Simulation summary

Calculations on a neutral Mn vacancy defect in full-Heusler MnCo$_{2}$Si (pure-element reservoirs, 32-atom supercell) with LDA yield an energy of formation of 0.72 eV. With GGA-PBE, we obtain for a (001)-oriented film of Nb (~12 Å thick, outermost Nb replaced by Ti) a work function Φ of 3.33 eV.